Simulation summary

| formula | symmetry | system | method | remark | result |
|---|---|---|---|---|---|
| Cd2STe | Pmc21 | (010) surface, 22.5 Å film | hybrid DFT (HSE06) | - | computed direct band gap 1.427 eV |
| FeLa₃C₃ | Cmcm | - | DFT (PBEsol) | without LO-TO splitting | maximum zone-center phonon frequency (no LO-TO splitting) 706 cm^-1 |
| Al₂GaHf | I4/mmm | aluminum-site zinc (Zn(Al)), 1/18 substitution | DFT (PBEsol) | - | DOS within ~0.4 eV of E_F 0.333 states/eV per atom |
| Ca₇Sr | Fm3̄m | strontium-site sodium (Na(Sr)), 1/4 substitution | DFT (PBEsol) | - | substitution energy 0.17 eV |
| Mg₂SeTe | R3̄m | - | hybrid DFT (HSE06) | - | computed direct band gap 2.116 eV |
| Cs2MnCl6 | Fm-3m | (110) surface, 7.2 Å film | DFT (PBEsol) | - | maximum local spin moment 2.762 μ_B |
| Ga₂AgPtSr | P4/nmm | (100)-oriented surface, t_film = 4.4 Å | HSE12s | - | vacuum work function 3.23 eV |
| Sn₂Zn | Fm3̄m | neutral vacant tin site (Va(Sn)), supercell of 24 atoms | hybrid DFT (HSE06) | doubtful | DOS within ~0.4 eV of E_F 0.380 states/eV per atom |